Simulation summary

With PET-OMAD-S (machine-learned potential), we obtain for CuInSn intermetallic (I-4m2) an energy relative to the P42/mmc order of -2.158 meV/atom.

Calculations on C6HF5O (Cc) with PBEsol0 yield a calculated band gap of 4.98 eV.

Calculations on LaCoSn (P4/nmm) with MACE-MPA-0 (machine-learned potential) (remark: without LO-TO splitting) yield a top optical phonon of 160 cm-1.

Calculations on Ag5SbSe4 (C2/m) with r²SCAN yield an energy of formation of -0.10 eV/atom.

With DFT-LDA, we obtain for Nb2TiMo intermetallic (P4/mmm) a volume of 16.1 Å³/atom.

With MACE-MPA-0 (machine-learned potential), we obtain for RhCo2Pt2 (C2/m) (remark: without LO-TO splitting) a top optical phonon of 201 cm-1.

With r²SCAN, we obtain for Al5P2As2Sb (C2) (remark: doubtful) a mean electron mass of 0.32 m_e.

Calculations on C8H7Cl4N2O2 (P21/m) (at 3 GPa) with r²SCAN+D3(BJ) yield a lowest optical phonon at the zone centre (negative if imaginary) of 46.82 cm⁻¹.

Calculations on Cu2CdSnSe4 (Amm2) with TM yield a density of states within about 0.4 eV of the Fermi level of 0.307 states/eV per atom.

Calculations on In5P3As2 (C2) with GGA-PBEsol yield an energy of formation of -0.20 eV/atom.

Calculations on W2Zr2S5Se3 (P3m1) with r²SCAN+rVV10 yield a density of 6.087 g/cm³, a mean distance to the nearest neighbour of 2.532 Å, a lattice constant a of 3.508 Å, a lattice constant c of 24.26 Å and a mean distance from the Zr site to its 6 nearest neighbours of 2.560 Å.

Calculations on Cs4Ag2PAs (Amm2) (-1.6% biaxial strain in the (100) plane) with HSE yield a longest distance from Cs to its first shell of neighbours of 4.370 Å and a strain normal to the (100) plane of 1.627 %.

With SevenNet-0 (machine-learned potential), we obtain for InAl5P2As4 (P3m1) (-1.5% biaxial strain in the (0001) plane, other dimensions held) an energy relative to the unstrained cell of 5.723 meV/atom and a mean in-plane stress, positive in tension of -2.682 GPa.

With r²SCAN, we obtain for Sr2Cu2SiGe3 (Amm2) a volume of 20.3 Å³/atom.

With GGA-PBEsol, we obtain for Cs2SnClBr5 (I4mm) a bulk modulus of 11 GPa.

With GGA-PBEsol, we obtain for cerium iridium boride (CeIr3B) (Pm-3m) (-2.4% biaxial strain in the (001) plane, other dimensions held) a mean distance to the nearest neighbour of 2.241 Å, a shortest distance from B to its first shell of neighbours of 2.060 Å and a longest distance from B to its first shell of neighbours of 2.111 Å.

Calculations on MnNi5Ga4 intermetallic (P4/mmm) (at 10 GPa) with r²SCAN yield a calculated band gap of 0.00 eV.

Calculations on AgCoCl3 (Cmc21) with PET-OMat-S+D3(BJ) (machine-learned potential) (remark: without LO-TO splitting) yield a top optical phonon of 323 cm-1.

Calculations on Na2TiFCl4 (P4/mmm) with DFT-LDA (remark: doubtful: it includes the strain energy of another functional's geometry) yield an energy of formation of -2.26 eV/atom.

With r²SCAN, we obtain for ZnAl4As4Te (R3m) a calculated band gap of 1.51 eV.

Calculations on tin cadmium sulfide (Sn2CdS3) (Cmmm) (Cmmm order) with HSE yield a density of states within about 0.4 eV of the Fermi level of 0.084 states/eV per atom.

Calculations on LiCuGa2Se2S2 (C2) with GGA-PBEsol yield an energy of formation of -0.74 eV/atom.

Calculations on Mg2SnCdS4 (C2/m) with HSE yield a calculated band gap of 1.33 eV.

With PET-MAD-S 1.6 (machine-learned potential), we obtain for lithium magnesium tin sulfide (Li2MgSnS4) (I-4) (remark: without LO-TO splitting) a top optical phonon of 365 cm-1.